MoCo4Al5 [P4/mmm] by r2SCAN → lattice parameter a 2.820 angstrom, c 15.11 angstrom, density 6.450 g/cm³, mean nearest-neighbour distance 2.468 angstrom, minimum first-shell coordination distance d_min of Co 2.423 angstrom, largest Co–ligand distance in the first coordination shell 2.453 angstrom
Hf2Ta3Sb4 [Cm] by r2SCAN → lattice parameter a 14.71 angstrom, b-axis lattice constant 3.619 angstrom, c 10.34 angstrom, density 11.52 g/cm³, mean nearest-neighbour distance 2.839 angstrom, β (conventional cell) 133.4 deg